Computed values

Q: What does PBE give for CoScLiH<sub>5</sub> (space group No. 129)?
A: The lattice constant a is 4.512 Å and the lattice constant c is 6.564 Å.

Task: estimate the rev-vdW-DF2 result for ordered PtS<sub>0.5</sub>Se<sub>1.5</sub> (space group No. 10).
Answer: formation energy -0.40 eV per atom

Task: estimate the MACE-MPA-0 (machine-learned potential) result for InY<sub>2</sub>N<sub>3</sub> (space group No. 47).
Answer: bulk modulus 150 GPa

Q: What does rev-vdW-DF2 give for Ge2SbAlS5 (space group P3m1)?
A: The volume is 20.5 Å³ per atom.